crystal & method & remark & favored charge state with the Fermi energy at the gap centre [e] & upper limit of the stable charge-state range [e] & minimum stable charge state [e] \\
\hline
adjacent Nb-on-W and C-on-Se substitution pair in suspended monolayer 2H-WSe$_{2}$ & dielectric-dependent range-separated hybrid r2SCAN & a charge is only barely stable & -1 & 1 & -2 \\
Si on Mo's site beside a vacancy of S in free-standing monolayer 2H-MoS2 & HSE06 & - & 0.00 & 1 & -1 \\
Cd_W in free-standing monolayer 2H-WS$_{2}$ & HSE06 & - & 0.00 & 1 & -1 \\